bare Ta(110) surface, O atom (bonded to 3 Ta of the surface) of reacted CO2 (split into CO (on Ta) and O (on Ta)), adsorbed at a surface density of 0.81 × 10¹⁴ per cm²; PBEsol ΔSCF on r2SCAN+rVV10 geometries (remark: other products may be lower); BE(O 1s) relative to the Fermi edge with single-line experimental calibration: 530.62 eV